First-principles data

## PbCdSe2 (No. 156), at 2 GPa
DFT (PBEsol) results
volume per atom: 31.1 Å³/atom